First-principles data

ordered Hg4.5Zn4.5PS8 (Cm, no. 8), distant pair
functional: DFT-PBEsol
computed ε(lowest unoccupied) − ε(highest occupied): 0.000 eV

ordered Si0.5Ge0.5 (Cm, no. 8), neutral V_Si defect (site 2 of 6), 36-atom simulation cell
functional: revPBE
computed ε(lowest unoccupied) − ε(highest occupied): 0.000 eV

Fe9Co7 (Pm-3m, no. 221), Mn_Fe defect (next to 8 Fe), 1 out of 18
functional: DFT-PBEsol
D(E) averaged from about 0.4 eV below to about 0.4 eV above E_F: 0.761 states/eV per atom
DOS spin polarization near E_F: -34.46 %
M_tot per cell: 71.83 μ_B
maximum atom-resolved spin moment: 2.696 μ_B

MoGe2 (Pnma), (001) surface, 17.1 Å film
functional: DFT-PBEsol
mean NN distance: 2.573 Å
z_max − z_min of the slab's atomic positions: 15.48 Å
minimum atomic pair distance r_min: 2.518 Å